Simulation summary

| Formula | Theory | Remark | Result |
|---|---|---|---|
| pseudomorphic Ag on Pt(111) | DFT (PBEsol) | the same calculation in r2SCAN+rVV10 missed its lab check on wetting | energy change per atom on transferring metal from its unstrained bulk to monolayer 1 (negative when it wets) -0.31 eV; energy change per atom on transferring metal from its unstrained bulk to monolayer 2 -0.03 eV; energy change per atom on transferring metal from its unstrained bulk to monolayer 3 0.03 eV; change in surface energy on adding the first monolayer, relative to the bulk metal -0.74 J/m²; Eb per atom at 1 ML vs. free atoms (positive = bound) 3.40 eV; energy change per atom on swapping the first monolayer with the substrate's outermost layer 0.13 eV |
| Cu on Ni(110) in pseudomorphic registry | DFT (PBEsol) | the same calculation in r2SCAN+rVV10 missed its lab check on wetting; the program warned about an electronic state | energy change per atom on transferring metal from its unstrained bulk to monolayer 1 (negative when it wets) -0.29 eV; energy change per atom on transferring metal from its unstrained bulk to monolayer 3 -0.02 eV; change in surface energy on adding the first monolayer, relative to the bulk metal -0.56 J/m²; Eb per atom at 1 ML vs. free atoms (positive = bound) 4.37 eV |
| Cu on V(100) in pseudomorphic registry | rev-vdW-DF2 | the same calculation in r2SCAN+rVV10 missed its lab check on wetting | energy change per atom on transferring metal from its unstrained bulk to monolayer 1 (negative when it wets) -0.24 eV; energy change per atom on transferring metal from its unstrained bulk to monolayer 2 -0.09 eV; energy change per atom on transferring metal from its unstrained bulk to monolayer 3 0.07 eV; change in surface energy on adding the first monolayer, relative to the bulk metal -0.44 J/m²; Eb per atom at 1 ML vs. free atoms (positive = bound) 3.84 eV; energy change per atom on swapping the first monolayer with the substrate's outermost layer 0.99 eV |
| Cu on Au(111) in pseudomorphic registry | rev-vdW-DF2 | the same calculation in r2SCAN+rVV10 missed its lab check on wetting | energy change per atom on transferring metal from its unstrained bulk to monolayer 1 (negative when it wets) 0.41 eV; energy change per atom on transferring metal from its unstrained bulk to monolayer 2 0.14 eV; energy change per atom on transferring metal from its unstrained bulk to monolayer 3 0.21 eV; change in surface energy on adding the first monolayer, relative to the bulk metal 0.89 J/m²; Eb per atom at 1 ML vs. free atoms (positive = bound) 3.19 eV; energy change per atom on swapping the first monolayer with the substrate's outermost layer -0.46 eV |
| Al on Pt(100) in pseudomorphic registry | DFT (PBEsol) | the same calculation in r2SCAN+rVV10 missed its lab check on wetting | energy change per atom on transferring metal from its unstrained bulk to monolayer 1 (negative when it wets) -1.41 eV; energy change per atom on transferring metal from its unstrained bulk to monolayer 2 -0.28 eV; energy change per atom on transferring metal from its unstrained bulk to monolayer 3 -0.02 eV; change in surface energy on adding the first monolayer, relative to the bulk metal -2.94 J/m²; Eb per atom at 1 ML vs. free atoms (positive = bound) 5.22 eV; energy change per atom on swapping the first monolayer with the substrate's outermost layer -1.36 eV |
| Os on Ta(100) in pseudomorphic registry | r2SCAN+rVV10 | this method missed its lab check on wetting | energy change per atom on transferring metal from its unstrained bulk to monolayer 1 (negative when it wets) -0.33 eV; energy change per atom on transferring metal from its unstrained bulk to monolayer 2 1.10 eV; energy change per atom on transferring metal from its unstrained bulk to monolayer 3 0.95 eV; change in surface energy on adding the first monolayer, relative to the bulk metal -0.49 J/m²; Eb per atom at 1 ML vs. free atoms (positive = bound) 8.89 eV; energy change per atom on swapping the first monolayer with the substrate's outermost layer -0.03 eV |
| Ni on V(100) in pseudomorphic registry | RPBE | the same calculation in r2SCAN+rVV10 missed its lab check on wetting; the slab's magnetism may be an artefact | energy change per atom on transferring metal from its unstrained bulk to monolayer 1 (negative when it wets) -0.53 eV; energy change per atom on transferring metal from its unstrained bulk to monolayer 2 0.04 eV; energy change per atom on transferring metal from its unstrained bulk to monolayer 3 0.16 eV; change in surface energy on adding the first monolayer, relative to the bulk metal -0.93 J/m²; Eb per atom at 1 ML vs. free atoms (positive = bound) 4.66 eV; energy change per atom on swapping the first monolayer with the substrate's outermost layer 0.50 eV |
| Pt on V(110) in pseudomorphic registry | rev-vdW-DF2 | the same calculation in r2SCAN+rVV10 missed its lab check on wetting | energy change per atom on transferring metal from its unstrained bulk to monolayer 1 (negative when it wets) -1.00 eV; energy change per atom on transferring metal from its unstrained bulk to monolayer 2 0.27 eV; energy change per atom on transferring metal from its unstrained bulk to monolayer 3 0.35 eV; change in surface energy on adding the first monolayer, relative to the bulk metal -2.56 J/m²; energy change per atom on swapping the first monolayer with the substrate's outermost layer 0.70 eV |
| Pt on Ir(110) in pseudomorphic registry | RPBE | the same calculation in r2SCAN+rVV10 missed its lab check on wetting | energy change per atom on transferring metal from its unstrained bulk to monolayer 1 (negative when it wets) -0.53 eV; energy change per atom on transferring metal from its unstrained bulk to monolayer 2 -0.10 eV; energy change per atom on transferring metal from its unstrained bulk to monolayer 3 0.09 eV; change in surface energy on adding the first monolayer, relative to the bulk metal -0.79 J/m²; Eb per atom at 1 ML vs. free atoms (positive = bound) 5.36 eV; energy change per atom on swapping the first monolayer with the substrate's outermost layer 0.76 eV |
| Rh on Pt(111) in pseudomorphic registry | RPBE | the same calculation in r2SCAN+rVV10 missed its lab check on wetting | energy change per atom on transferring metal from its unstrained bulk to monolayer 1 (negative when it wets) 0.33 eV; energy change per atom on transferring metal from its unstrained bulk to monolayer 2 -0.04 eV; energy change per atom on transferring metal from its unstrained bulk to monolayer 3 0.02 eV; change in surface energy on adding the first monolayer, relative to the bulk metal 0.77 J/m²; Eb per atom at 1 ML vs. free atoms (positive = bound) 4.66 eV; energy change per atom on swapping the first monolayer with the substrate's outermost layer -0.37 eV |
| Ir on Pd(111) in pseudomorphic registry | RPBE | the same calculation in r2SCAN+rVV10 missed its lab check on wetting; the slab's magnetism may be an artefact | energy change per atom on transferring metal from its unstrained bulk to monolayer 1 (negative when it wets) 0.69 eV; change in surface energy on adding the first monolayer, relative to the bulk metal 1.60 J/m²; Eb per atom at 1 ML vs. free atoms (positive = bound) 5.84 eV; energy change per atom on swapping the first monolayer with the substrate's outermost layer -0.39 eV |
| Ni on Au(100) in pseudomorphic registry | rev-vdW-DF2 | the same calculation in r2SCAN+rVV10 missed its lab check on wetting | energy change per atom on transferring metal from its unstrained bulk to monolayer 1 (negative when it wets) 0.95 eV; energy change per atom on transferring metal from its unstrained bulk to monolayer 2 -0.01 eV; energy change per atom on transferring metal from its unstrained bulk to monolayer 3 0.12 eV; change in surface energy on adding the first monolayer, relative to the bulk metal 1.79 J/m²; energy change per atom on swapping the first monolayer with the substrate's outermost layer -0.81 eV |
| pseudomorphic Rh on Zn(0001) | r2SCAN+rVV10 | this method missed its lab check on wetting | energy change per atom on transferring metal from its unstrained bulk to monolayer 1 (negative when it wets) 0.48 eV; energy change per atom on transferring metal from its unstrained bulk to monolayer 2 0.25 eV; energy change per atom on transferring metal from its unstrained bulk to monolayer 3 0.02 eV; change in surface energy on adding the first monolayer, relative to the bulk metal 1.32 J/m²; Eb per atom at 1 ML vs. free atoms (positive = bound) 5.31 eV; energy change per atom on swapping the first monolayer with the substrate's outermost layer -0.75 eV |
| Rh on Al(111) in pseudomorphic registry | DFT (PBEsol) | the same calculation in r2SCAN+rVV10 missed its lab check on wetting | energy change per atom on transferring metal from its unstrained bulk to monolayer 1 (negative when it wets) -0.42 eV; energy change per atom on transferring metal from its unstrained bulk to monolayer 2 0.64 eV; energy change per atom on transferring metal from its unstrained bulk to monolayer 3 0.07 eV; change in surface energy on adding the first monolayer, relative to the bulk metal -0.98 J/m²; Eb per atom at 1 ML vs. free atoms (positive = bound) 7.10 eV; energy change per atom on swapping the first monolayer with the substrate's outermost layer -0.99 eV |
| Cu on Al(111) in pseudomorphic registry | rev-vdW-DF2 | the same calculation in r2SCAN+rVV10 missed its lab check on wetting | energy change per atom on transferring metal from its unstrained bulk to monolayer 1 (negative when it wets) 0.19 eV; energy change per atom on transferring metal from its unstrained bulk to monolayer 2 0.15 eV; energy change per atom on transferring metal from its unstrained bulk to monolayer 3 0.18 eV; change in surface energy on adding the first monolayer, relative to the bulk metal 0.43 J/m²; Eb per atom at 1 ML vs. free atoms (positive = bound) 3.41 eV; energy change per atom on swapping the first monolayer with the substrate's outermost layer -0.32 eV |
| Fe on Pt(100) in pseudomorphic registry | r2SCAN+rVV10 | this method missed its lab check on wetting | energy change per atom on transferring metal from its unstrained bulk to monolayer 1 (negative when it wets) -0.19 eV; change in surface energy on adding the first monolayer, relative to the bulk metal -0.40 J/m²; Eb per atom at 1 ML vs. free atoms (positive = bound) 5.08 eV; energy change per atom on swapping the first monolayer with the substrate's outermost layer -0.93 eV |
| pseudomorphic Ir film on the bare TiN(100) surface | DFT (PBEsol) | the same calculation in r2SCAN+rVV10 missed its lab check on wetting | energy change per atom on transferring metal from its unstrained bulk to monolayer 1 (negative when it wets) 1.71 eV; energy change per atom on transferring metal from its unstrained bulk to monolayer 2 0.40 eV; energy change per atom on transferring metal from its unstrained bulk to monolayer 3 0.30 eV; change in surface energy on adding the first monolayer, relative to the bulk metal 3.07 J/m²; Eb per atom at 1 ML vs. free atoms (positive = bound) 6.67 eV |
| V on Nb(110) in pseudomorphic registry | r2SCAN+rVV10 | this method missed its lab check on wetting | energy change per atom on transferring metal from its unstrained bulk to monolayer 1 (negative when it wets) 0.15 eV; energy change per atom on transferring metal from its unstrained bulk to monolayer 2 0.02 eV; energy change per atom on transferring metal from its unstrained bulk to monolayer 3 0.11 eV; change in surface energy on adding the first monolayer, relative to the bulk metal 0.32 J/m²; Eb per atom at 1 ML vs. free atoms (positive = bound) 4.76 eV; energy change per atom on swapping the first monolayer with the substrate's outermost layer -0.04 eV |
| pseudomorphic Ag film on the bare TiC(100) surface | rev-vdW-DF2 | the same calculation in r2SCAN+rVV10 missed its lab check on wetting | energy change per atom on transferring metal from its unstrained bulk to monolayer 1 (negative when it wets) 0.42 eV; energy change per atom on transferring metal from its unstrained bulk to monolayer 2 -0.37 eV; energy change per atom on transferring metal from its unstrained bulk to monolayer 3 0.07 eV; change in surface energy on adding the first monolayer, relative to the bulk metal 0.72 J/m²; Eb per atom at 1 ML vs. free atoms (positive = bound) 2.35 eV |
| Ta on Pt(110) in pseudomorphic registry | RPBE | the same calculation in r2SCAN+rVV10 missed its lab check on wetting; the program warned about an electronic state | energy change per atom on transferring metal from its unstrained bulk to monolayer 1 (negative when it wets) -0.66 eV; energy change per atom on transferring metal from its unstrained bulk to monolayer 2 0.38 eV; energy change per atom on transferring metal from its unstrained bulk to monolayer 3 -0.08 eV; change in surface energy on adding the first monolayer, relative to the bulk metal -0.93 J/m²; Eb per atom at 1 ML vs. free atoms (positive = bound) 8.13 eV; energy change per atom on swapping the first monolayer with the substrate's outermost layer -1.36 eV |
| pseudomorphic Ti on Ru(0001) | RPBE | the same calculation in r2SCAN+rVV10 missed its lab check on wetting | energy change per atom on transferring metal from its unstrained bulk to monolayer 1 (negative when it wets) -0.21 eV; energy change per atom on transferring metal from its unstrained bulk to monolayer 2 0.13 eV; energy change per atom on transferring metal from its unstrained bulk to monolayer 3 0.19 eV; change in surface energy on adding the first monolayer, relative to the bulk metal -0.52 J/m²; Eb per atom at 1 ML vs. free atoms (positive = bound) 5.02 eV; energy change per atom on swapping the first monolayer with the substrate's outermost layer -0.43 eV |
| Pd on V(100) in pseudomorphic registry | r2SCAN+rVV10 | this method missed its lab check on wetting; the slab's magnetism may be an artefact; this method wrongly makes the bulk metal magnetic | energy change per atom on transferring metal from its unstrained bulk to monolayer 1 (negative when it wets) -1.14 eV; energy change per atom on transferring metal from its unstrained bulk to monolayer 2 0.05 eV; energy change per atom on transferring metal from its unstrained bulk to monolayer 3 0.15 eV; change in surface energy on adding the first monolayer, relative to the bulk metal -2.06 J/m² |
| pseudomorphic Ag on Zr(0001) | rev-vdW-DF2 | the same calculation in r2SCAN+rVV10 missed its lab check on wetting | energy change per atom on transferring metal from its unstrained bulk to monolayer 1 (negative when it wets) -0.42 eV; energy change per atom on transferring metal from its unstrained bulk to monolayer 2 0.14 eV; energy change per atom on transferring metal from its unstrained bulk to monolayer 3 0.18 eV; change in surface energy on adding the first monolayer, relative to the bulk metal -0.76 J/m²; Eb per atom at 1 ML vs. free atoms (positive = bound) 3.19 eV; energy change per atom on swapping the first monolayer with the substrate's outermost layer 0.74 eV |
| pseudomorphic Ru on bare TiC(100) | RPBE | the same calculation in r2SCAN+rVV10 missed its lab check on wetting | energy change per atom on transferring metal from its unstrained bulk to monolayer 1 (negative when it wets) 1.08 eV; energy change per atom on transferring metal from its unstrained bulk to monolayer 2 -0.03 eV; energy change per atom on transferring metal from its unstrained bulk to monolayer 3 0.61 eV; change in surface energy on adding the first monolayer, relative to the bulk metal 1.86 J/m²; Eb per atom at 1 ML vs. free atoms (positive = bound) 4.89 eV |
| Nb on Rh(100) in pseudomorphic registry | rev-vdW-DF2 | the same calculation in r2SCAN+rVV10 missed its lab check on wetting | energy change per atom on transferring metal from its unstrained bulk to monolayer 1 (negative when it wets) -0.21 eV; energy change per atom on transferring metal from its unstrained bulk to monolayer 2 -0.13 eV; energy change per atom on transferring metal from its unstrained bulk to monolayer 3 0.22 eV; change in surface energy on adding the first monolayer, relative to the bulk metal -0.47 J/m²; energy change per atom on swapping the first monolayer with the substrate's outermost layer -0.87 eV |
| Zr on Hf(0001) in pseudomorphic registry | RPBE | the same calculation in r2SCAN+rVV10 missed its lab check on wetting; the slab's magnetism may be an artefact | energy change per atom on transferring metal from its unstrained bulk to monolayer 1 (negative when it wets) -0.08 eV; energy change per atom on transferring metal from its unstrained bulk to monolayer 2 0.02 eV; energy change per atom on transferring metal from its unstrained bulk to monolayer 3 -0.01 eV; change in surface energy on adding the first monolayer, relative to the bulk metal -0.14 J/m²; Eb per atom at 1 ML vs. free atoms (positive = bound) 5.74 eV; energy change per atom on swapping the first monolayer with the substrate's outermost layer 0.10 eV |
| Pd on Cu(100) in pseudomorphic registry | DFT (PBEsol) | the same calculation in r2SCAN+rVV10 missed its lab check on wetting | energy change per atom on transferring metal from its unstrained bulk to monolayer 1 (negative when it wets) -0.03 eV; energy change per atom on transferring metal from its unstrained bulk to monolayer 2 0.19 eV; energy change per atom on transferring metal from its unstrained bulk to monolayer 3 0.16 eV; change in surface energy on adding the first monolayer, relative to the bulk metal -0.07 J/m²; Eb per atom at 1 ML vs. free atoms (positive = bound) 4.47 eV; energy change per atom on swapping the first monolayer with the substrate's outermost layer 0.02 eV |
| pseudomorphic Au on Ta(100) | rev-vdW-DF2 | the same calculation in r2SCAN+rVV10 missed its lab check on wetting | energy change per atom on transferring metal from its unstrained bulk to monolayer 1 (negative when it wets) -1.12 eV; energy change per atom on transferring metal from its unstrained bulk to monolayer 2 -0.21 eV; energy change per atom on transferring metal from its unstrained bulk to monolayer 3 0.07 eV; change in surface energy on adding the first monolayer, relative to the bulk metal -1.64 J/m²; Eb per atom at 1 ML vs. free atoms (positive = bound) 4.49 eV; energy change per atom on swapping the first monolayer with the substrate's outermost layer 1.86 eV |
| pseudomorphic Ti film on the bare MgO(100) surface | rev-vdW-DF2 | the same calculation in r2SCAN+rVV10 missed its lab check on wetting | energy change per atom on transferring metal from its unstrained bulk to monolayer 1 (negative when it wets) 1.39 eV; energy change per atom on transferring metal from its unstrained bulk to monolayer 2 -0.42 eV; energy change per atom on transferring metal from its unstrained bulk to monolayer 3 0.05 eV; change in surface energy on adding the first monolayer, relative to the bulk metal 2.53 J/m²; Eb per atom at 1 ML vs. free atoms (positive = bound) 4.00 eV |
| pseudomorphic Co on Cu(110) | RPBE | the same calculation in r2SCAN+rVV10 missed its lab check on wetting | energy change per atom on transferring metal from its unstrained bulk to monolayer 1 (negative when it wets) 0.91 eV; energy change per atom on transferring metal from its unstrained bulk to monolayer 2 -0.11 eV; energy change per atom on transferring metal from its unstrained bulk to monolayer 3 0.01 eV; change in surface energy on adding the first monolayer, relative to the bulk metal 1.53 J/m²; Eb per atom at 1 ML vs. free atoms (positive = bound) 3.44 eV; energy change per atom on swapping the first monolayer with the substrate's outermost layer -0.33 eV |
| W on Ta(110) in pseudomorphic registry | r2SCAN+rVV10 | this method missed its lab check on wetting | energy change per atom on transferring metal from its unstrained bulk to monolayer 1 (negative when it wets) 0.40 eV; energy change per atom on transferring metal from its unstrained bulk to monolayer 2 0.08 eV; energy change per atom on transferring metal from its unstrained bulk to monolayer 3 0.10 eV; change in surface energy on adding the first monolayer, relative to the bulk metal 0.84 J/m²; Eb per atom at 1 ML vs. free atoms (positive = bound) 7.95 eV; energy change per atom on swapping the first monolayer with the substrate's outermost layer -0.43 eV |
| Fe on Rh(110) in pseudomorphic registry | r2SCAN+rVV10 | this method missed its lab check on wetting; the slab's magnetism may be an artefact | energy change per atom on transferring metal from its unstrained bulk to monolayer 1 (negative when it wets) -0.47 eV; energy change per atom on transferring metal from its unstrained bulk to monolayer 2 0.28 eV; energy change per atom on transferring metal from its unstrained bulk to monolayer 3 -0.03 eV; change in surface energy on adding the first monolayer, relative to the bulk metal -0.74 J/m²; Eb per atom at 1 ML vs. free atoms (positive = bound) 5.35 eV; energy change per atom on swapping the first monolayer with the substrate's outermost layer 0.13 eV |